Within r²SCAN+rVV10, ScSbO4 (space group P2/c) is found to have an energy separation to the next conduction band at the CBM of 1.15 eV, a minimum energy spacing between the highest and second-highest valence bands near the band edge of 0.29 eV, a lowest hole effective mass in any crystal direction of 1.76 m_e, a largest principal effective mass of holes of 1.90 m_e, a depth of the highest opposite-spin valence state below the valence band maximum of 0.00 eV and a vertical energy spacing from the valence band edge to the next band below of 0.47 eV.
Li2BeSiSe4 (space group I-4) was studied in DFT (r2SCAN), where its energy separation to the next conduction band at the CBM equals 0.59 eV, its minimum energy spacing between the highest and second-highest valence bands near the band edge equals 0.23 eV, its lowest hole effective mass in any crystal direction equals 0.54 m_e, its largest principal effective mass of holes equals 0.89 m_e, its depth of the highest opposite-spin valence state below the valence band maximum equals 0.00 eV and its vertical energy spacing from the valence band edge to the next band below equals 0.29 eV.
cadmium hydroxyfluoride (space group P6_3mc) was studied in r²SCAN+rVV10, where its energy separation to the next conduction band at the CBM equals 2.61 eV, its minimum energy spacing between the highest and second-highest valence bands near the band edge equals 0.00 eV, its lowest hole effective mass in any crystal direction equals 1.98 m_e, its largest principal effective mass of holes equals 7.85 m_e, its depth of the highest opposite-spin valence state below the valence band maximum equals 0.00 eV and its vertical energy spacing from the valence band edge to the next band below equals 0.00 eV.
Ge3SiO8 (space group Cmmm) was studied in DFT (r2SCAN), where its energy separation to the next conduction band at the CBM equals 3.05 eV, its minimum energy spacing between the highest and second-highest valence bands near the band edge equals 0.75 eV, its lowest hole effective mass in any crystal direction equals 1.21 m_e, its largest principal effective mass of holes equals 1.92 m_e, its depth of the highest opposite-spin valence state below the valence band maximum equals 0.00 eV and its vertical energy spacing from the valence band edge to the next band below equals 0.82 eV.
GaAlAs2O8 (space group P-1) was studied in r²SCAN+rVV10, where its energy separation to the next conduction band at the CBM equals 2.03 eV, its minimum energy spacing between the highest and second-highest valence bands near the band edge equals 0.01 eV, its lowest hole effective mass in any crystal direction equals 1.86 m_e, its largest principal effective mass of holes equals 18.96 m_e, its depth of the highest opposite-spin valence state below the valence band maximum equals 0.00 eV and its vertical energy spacing from the valence band edge to the next band below equals 0.30 eV.
YAg3Si2O7 (space group P6_3/m) was studied in DFT (r2SCAN), where its energy separation to the next conduction band at the CBM equals 1.21 eV, its minimum energy spacing between the highest and second-highest valence bands near the band edge equals 0.00 eV, its lowest hole effective mass in any crystal direction equals 6.15 m_e, its largest principal effective mass of holes equals 24.91 m_e, its depth of the highest opposite-spin valence state below the valence band maximum equals 0.00 eV and its vertical energy spacing from the valence band edge to the next band below equals 0.11 eV.
lithium antimonate (space group Pnna) was studied in r²SCAN+rVV10, where its energy separation to the next conduction band at the CBM equals 2.16 eV, its minimum energy spacing between the highest and second-highest valence bands near the band edge equals 0.14 eV, its lowest hole effective mass in any crystal direction equals 1.19 m_e, its largest principal effective mass of holes equals 8.54 m_e, its depth of the highest opposite-spin valence state below the valence band maximum equals 0.00 eV and its vertical energy spacing from the valence band edge to the next band below equals 0.32 eV.
InSiAsO6 (space group P312) was studied in r²SCAN+rVV10, where its energy separation to the next conduction band at the CBM equals 3.71 eV, its minimum energy spacing between the highest and second-highest valence bands near the band edge equals 0.11 eV, its lowest hole effective mass in any crystal direction equals 1.56 m_e, its largest principal effective mass of holes equals 8.23 m_e, its depth of the highest opposite-spin valence state below the valence band maximum equals 0.00 eV and its vertical energy spacing from the valence band edge to the next band below equals 0.33 eV.
cubic scandia (space group Ia-3) was studied in r²SCAN+rVV10, where its energy separation to the next conduction band at the CBM equals 0.56 eV, its minimum energy spacing between the highest and second-highest valence bands near the band edge equals 0.00 eV, its lowest hole effective mass in any crystal direction equals 3.54 m_e, its largest principal effective mass of holes equals 3.54 m_e, its depth of the highest opposite-spin valence state below the valence band maximum equals 0.00 eV and its vertical energy spacing from the valence band edge to the next band below equals 0.00 eV.
Na4MoO4Te (space group P-42m) was studied in r²SCAN+rVV10, where its energy separation to the next conduction band at the CBM equals 0.42 eV, its minimum energy spacing between the highest and second-highest valence bands near the band edge equals 0.23 eV, its lowest hole effective mass in any crystal direction equals 0.91 m_e, its depth of the highest opposite-spin valence state below the valence band maximum equals 0.00 eV and its vertical energy spacing from the valence band edge to the next band below equals 0.39 eV.
Sr3As2S6 (space group P21/c) was studied in DFT (r2SCAN), where its energy separation to the next conduction band at the CBM equals 0.31 eV, its minimum energy spacing between the highest and second-highest valence bands near the band edge equals 0.00 eV, its lowest hole effective mass in any crystal direction equals 1.75 m_e, its largest principal effective mass of holes equals 4.05 m_e, its depth of the highest opposite-spin valence state below the valence band maximum equals 0.00 eV and its vertical energy spacing from the valence band edge to the next band below equals 0.13 eV.
Li3Zn2Be2Al3S10 (space group P1) was studied in DFT (r2SCAN), where its energy separation to the next conduction band at the CBM equals 0.30 eV, its minimum energy spacing between the highest and second-highest valence bands near the band edge equals 0.01 eV, its lowest hole effective mass in any crystal direction equals 1.12 m_e, its largest principal effective mass of holes equals 2.43 m_e, its depth of the highest opposite-spin valence state below the valence band maximum equals 0.00 eV and its vertical energy spacing from the valence band edge to the next band below equals 0.06 eV.
Within r²SCAN+rVV10, GaGeO2(AsO4) (space group C2) is found to have an energy separation to the next conduction band at the CBM of 1.96 eV, a minimum energy spacing between the highest and second-highest valence bands near the band edge of 0.04 eV, a lowest hole effective mass in any crystal direction of 7.02 m_e, a largest principal effective mass of holes of 43.21 m_e, a depth of the highest opposite-spin valence state below the valence band maximum of 0.00 eV and a vertical energy spacing from the valence band edge to the next band below of 0.18 eV.
CuMgBeAlS4 (space group Pc) was studied in DFT (r2SCAN), where its energy separation to the next conduction band at the CBM equals 0.50 eV, its minimum energy spacing between the highest and second-highest valence bands near the band edge equals 0.00 eV, its lowest hole effective mass in any crystal direction equals 2.32 m_e, its largest principal effective mass of holes equals 5.84 m_e, its depth of the highest opposite-spin valence state below the valence band maximum equals 0.00 eV and its vertical energy spacing from the valence band edge to the next band below equals 0.03 eV.
SrCa4O5 (space group I4/m) was studied in DFT (r2SCAN), where its energy separation to the next conduction band at the CBM equals 1.85 eV, its minimum energy spacing between the highest and second-highest valence bands near the band edge equals 0.00 eV, its lowest hole effective mass in any crystal direction equals 0.50 m_e, its largest principal effective mass of holes equals 8.33 m_e, its depth of the highest opposite-spin valence state below the valence band maximum equals 0.00 eV and its vertical energy spacing from the valence band edge to the next band below equals 0.04 eV.
Within DFT (r2SCAN), quicklime (space group Cmcm) is found to have an energy separation to the next conduction band at the CBM of 1.74 eV, a minimum energy spacing between the highest and second-highest valence bands near the band edge of 0.09 eV, a lowest hole effective mass in any crystal direction of 0.43 m_e, a largest principal effective mass of holes of 3.67 m_e, a depth of the highest opposite-spin valence state below the valence band maximum of 0.00 eV and a vertical energy spacing from the valence band edge to the next band below of 0.44 eV.